Calculated properties

We ran HSEsol on Ir2Al3 (space group I4/mmm, #139) and found that its calculated E_g is 0.00 eV.
When ZrHfZn (space group I4mm, #107) is calculated with HSE06, the calculated E_g is 0.00 eV.
When MgHg3ZnTe5 (space group R3m) is calculated with MS0, the calculated E_g is 0.00 eV.
When Ca6Al2O (space group C2/m, #12) is calculated with PBEsol, the calculated E_g is 0.00 eV.
When HfZrO4 (space group Cmmm) (+1.5% biaxial strain in the (100) plane, other dimensions held) is calculated with PBE0, the calculated E_g is 5.94 eV.
We ran DSH on RbCaH2F (space group P4/mmm, #123) and found that its calculated E_g is 6.17 eV.
When Cs2CaCl2I2 (space group I4/mmm) (+3% uniaxial strain along [100], other dimensions held) is calculated with HSE06, the calculated E_g is 5.31 eV.
We ran LDA on YScCu2Si2 (space group Imm2, #44) and found that its calculated E_g is 0.00 eV.